DFT results

Calculations on SrS$_{3}$ (Aea2, orthorhombic) with DFT-HSE06 yield a volume of 25.5 Å³/atom.